formula & space group & case & functional & ionization energy [eV] & measured \\
\hline
MgMnSi2O6 (1 1 0) surface & No. 15 & - & r2SCAN+U & 6.07 & - \\
Al2S3 (0001) surface & No. 166 & - & r2SCAN+D4 & 7.19 & - \\
CuAs2O6 (0 0 1) surface & No. 12 & - & r2SCAN+U & 7.83 & - \\
LiCaSb (2 1 0) surface & No. 62 & - & DFT (r2SCAN) & 4.30 & - \\
pre-perovskite PbTiO3 (1 1 0) surface & - & - & DFT (r2SCAN) & 5.31 & PbTiO3 (P4mm): ionisation energy = 6.9 eV (valence band maximum relative to vacuum) \\
Tl2SnSeS2 (1 0 0) surface & No. 12 & - & DFT (r2SCAN) & 5.51 & - \\
CaLa8Sc7O24 (2 0 -3) surface & No. 2 & - & DFT (r2SCAN) & 5.80 & - \\
La4PtO8 (1 1 0) surface & No. 12 & - & r2SCAN+U+rVV10 & 3.56 & - \\
BiNi2SbO6 (1 -1 2) surface & No. 2 & - & r2SCAN+U+rVV10 & 6.52 & - \\
Ga2Ti2O7 & P2/m & (10-1) surface & DFT (r2SCAN) & 7.15 & - \\
Sr5Bi2O2 & P4/mmm & (101) surface & DFT (r2SCAN) & 3.38 & - \\
kagome-staircase Ni3V2O8 (1 1 0) surface & - & - & r2SCAN+U & 7.52 & - \\
Sb4As2Se3 & C2/m & (10-1) surface & r2SCAN+rVV10 & 4.75 & - \\
Mg3WO6 (1 0 -1) surface & No. 14 & - & DFT (r2SCAN) & 7.71 & - \\
pyrite-type MgF2 (1 1 1) surface & - & - & DFT (r2SCAN) & 9.41 & - \\
Fe9O10 (1 2 0) surface & No. 2 & - & r2SCAN+U+rVV10 & 4.21 & - \\
gamma-Li3PS4 (1 1 0) surface & - & - & DFT (r2SCAN) & 6.01 & - \\
Cs2AsTe3 & P21/c & (11-1) surface & r2SCAN+rVV10 & 3.80 & - \\
SbAsS3 & Pnma & (001) surface & r2SCAN+rVV10 & 5.70 & - \\
CuIn3P2Te2 (0 0 1) surface & No. 115 & - & DFT (r2SCAN) & 5.66 & - \\
BaSrBiInO6 (1 1 0) surface & No. 216 & - & DFT (r2SCAN) & 5.98 & - \\
InGa2As3 & Cc & (010) surface & DFT (r2SCAN) & 5.08 & - \\
BiInS2 & P21/m & (010) surface & DFT (r2SCAN) & 4.76 & - \\
tetragonal BaO2 (0 0 1) surface & - & - & DFT (r2SCAN) & 4.59 & - \\
2H-AgCoO2 & P63/mmc & (10-10) surface, no spin & r2SCAN+U+rVV10 & 5.26 & - \\
Ga2Se5 (2 0 -1) surface & No. 12 & - & r2SCAN+rVV10 & 5.52 & - \\
Cu2NiSnO4 & P2/m & (11-1) surface & DFT (r2SCAN) & 4.88 & - \\
Bi2OS2 (1 0 0) surface & No. 12 & - & r2SCAN+D4 & 5.43 & - \\
MgCdSeS (11-20) surface & No. 156 & - & r2SCAN+rVV10 & 6.12 & - \\
CaMn(C3H2O4)2·4H2O (1 0 -1) surface & No. 15 & - & r2SCAN+U+rVV10 & 5.33 & - \\
RhAs2 (1 0 0) surface & No. 14 & - & DFT (r2SCAN) & 5.25 & - \\
LaP3O9 & C2221 & (110) surface & r2SCAN+rVV10 & 6.72 & - \\